Simulation summary

| formula | system | theory | remark | log10 of the Eyring rate per bond in s⁻¹ (80 °C, 1 mol/L of etchant) |
|---|---|---|---|---|
| Si-N cleavage reaction in silicon nitride wet etching by aqueous OH⁻ (model cluster Si(NH2)2F-NHSiH3) | 3 further explicit waters, etchant at 1 mol/L, associative path | r2SCAN-D4/SMD//B3LYP-D4 | this method missed its lab check; the change with temperature is unreliable; ωB97M-V's Si-N barriers are far below those from measured etch rates | 4.2 |
| oxidation of the Si-Ge bond in the SiGe cluster model SiH2(OH)-Ge(SiH3)3 by aqueous peracetic acid | 3 further explicit waters, etchant at 1 mol/L, multistep oxidation | PBE0-D3(BJ)/SMD//B3LYP-D4 | this method missed its lab check; the change with temperature is unreliable; ωB97M-V's barriers for Ge and SiGe are far above those from measured etch rates | 1.3 |